{"formula": "CoNi2Ga3", "sg": "P4/mmm", "case": "Mn substituting for Co, 1 in 4", "xc": "r²SCAN", "lattice constant a [Å]": 2.922, "lattice constant c [Å]": 8.486, "mean distance from the doped site to its 8 nearest neighbours [Å]": 2.573, "change in volume per atom [%]": 2.444}